First-principles data

TcMgBr<sub>6</sub> (space group P-31m) by r²SCAN+rVV10 shifted to the HSE06 gap -> long-wavelength limit of the optical refractive index n<sub>∞</sub> 2.14, ion-clamped dielectric constant 4.57, 589 nm refractive index 2.31, optical anisotropy Δn in the long-wavelength limit 0.092, birefringence Δn at 589 nm 0.117, energy at which direct absorption first reaches 1 per micrometre 2.67 eV
CeFe4Al8 (space group I4/mmm) by DFT (r2SCAN) -> bare Drude plasma energy 2.32 eV, smallest principal Drude plasma energy ħω_p 2.27 eV, lowest-energy plasmon 16.74 eV, α<sub>s</sub> (opaque sample) 43 %, daylight transmittance of a 10 nm film 22 %, energy width ΔE of the hyperbolic window 0.00 eV